Simulation summary

Zr(NMe2)4 adsorbed on hydroxylated monoclinic HfO2(-111), with 2.3 terminal OH, 2.3 bridging OH and 2.3 H2O per nm² (molecular adsorbate, areal density 0.76 nm⁻²) was studied in r2SCAN+rVV10 (remark: at best metastable, as a reacted form is lower in r2SCAN+rVV10), where its shortest Zr(adsorbate)-O(surface) bond length equals 2.22 Å, its shortest N(adsorbate)-Hf(surface) bond length equals 2.35 Å, its shortest H-bond distance r(H···N), surface O-H donor equals 1.61 Å, its largest change in Zr-N bond length on adsorption equals 0.279 Å, its largest change in C-N bond length on adsorption equals 0.037 Å and its largest change in C-H bond length on adsorption equals -0.017 Å.
ZrCp(NMe2)3 adsorbed on bare Cu2O(111) (molecular adsorbate, areal density 0.81 nm⁻²) was studied in r2SCAN+rVV10 (remark: partly dissociated, with a bond stretched by over 18%; distant slab atoms move, so it may depend on the cell's size; the surface is metastable, as it has a lower form), where its shortest Zr(adsorbate)-O(surface) bond length equals 2.11 Å, its shortest N(adsorbate)-Cu(surface) bond length equals 1.96 Å, its largest change in Zr-N bond length on adsorption equals 0.386 Å, its largest change in Zr-C bond length on adsorption equals 0.123 Å and its largest change in C-N bond length on adsorption equals 0.037 Å.
Within r2SCAN+rVV10, Zr(NMe2)4 adsorbed on hydroxylated α-Al2O3(0001), with 15.3 bridging OH per nm² (molecular adsorbate, areal density 0.73 nm⁻²) is found to have a shortest Zr(adsorbate)-O(surface) bond length of 2.49 Å, a shortest H-bond distance r(H···N), surface O-H donor of 1.76 Å, a largest change in Zr-N bond length on adsorption of 0.068 Å and a largest change in C-N bond length on adsorption of 0.013 Å.